First-principles data

With LDA, we obtain for lanthanum arsenide in F4̄3m a theoretical Eg (direct) of 1.276 eV.
With PBE+D3(BJ), we obtain for In₂Ga₄P₅As in Cm a theoretical Eg (direct) of 0.614 eV.
With r2SCAN, we obtain for titanium tin sulfide (TiSnS₄) in Pc a theoretical Eg (direct) of 0.556 eV.
With r2SCAN, we obtain for MgS in F-43m a theoretical Eg (direct) of 4.136 eV.